{"formula": "Mg3Pb3Cu4In4", "sg": "#8", "case": "Cm atomic arrangement with 38% mixed pairs", "xc": "PET-OMAD-S (machine-learned potential)", "E_form [eV/atom]": 0.1}
{"formula": "CsNa2TaSe3O", "sg": "#8", "xc": "r2SCAN meta-GGA", "E_form [eV/atom]": -1.6}
{"formula": "C10H24P2O4", "sg": "C2/m", "xc": "r2SCAN+D3(BJ)", "remark": "doubtful: it includes the strain energy of another functional's geometry", "E_form [eV/atom]": -0.3}
{"formula": "Al3B4P5As2", "sg": "#44", "xc": "AM05", "remark": "doubtful: it includes the strain energy of another functional's geometry", "E_form [eV/atom]": -0.2}
{"formula": "ordered In0.25Ga0.75P0.25As0.75", "sg": "#25", "xc": "DFT (PBEsol)", "E_form [eV/atom]": -0.3}
{"formula": "ZrAu2Al", "sg": "#225", "xc": "DFT-LDA", "E_form [eV/atom]": -0.6}
{"formula": "SnGe2Te3", "sg": "P21/m", "xc": "r2SCAN+rVV10", "E_form [eV/atom]": -0.1}
{"formula": "Ta3Ti3In2", "sg": "#107", "xc": "MACE-MPA-0 (machine-learned potential)", "E_form [eV/atom]": -0.1}
{"formula": "Nb3Cu4", "sg": "#139", "xc": "r2SCAN meta-GGA", "E_form [eV/atom]": 0.2}
{"formula": "YbGaO3", "sg": "#62", "xc": "r2SCAN meta-GGA", "remark": "doubtful: a missing or small moment may come from starting with too little spin, or none", "E_form [eV/atom]": -2.6}
{"formula": "HfCr4In3", "sg": "#123", "xc": "DFT (PBEsol)", "E_form [eV/atom]": 0.4}
{"formula": "Fe4MnRuPt4Ni2", "sg": "#99", "xc": "r2SCAN meta-GGA", "E_form [eV/atom]": -0.2}
{"formula": "K3BAs2", "sg": "#15", "xc": "PET-MAD-S 1.6 (machine-learned potential)", "E_form [eV/atom]": -0.5}
{"formula": "Ta5Cd2C3", "sg": "#166", "xc": "DFT (PBEsol)", "E_form [eV/atom]": -0.4}
{"formula": "Y2AuMg", "sg": "Fm-3m", "xc": "r2SCAN meta-GGA", "E_form [eV/atom]": -0.5}
{"formula": "Sr2Se3", "sg": "#2", "xc": "r2SCAN meta-GGA", "E_form [eV/atom]": -1.8}